{"formula": "Sn₂Ge₂S₂TeSe", "sg": "Pm, #6", "xc": "rVV10", "remark": "doubtful", "electron effective mass m* [m_e]": 0.33}